| formula | space group | functional | avg. distance from La to its 8 NNs [Å] | avg. distance from Y to its 8 NNs [Å] |
|---|---|---|---|---|
| LaYNi2O5 | Pm | DFT-HSE06 | 2.495 | 2.436 |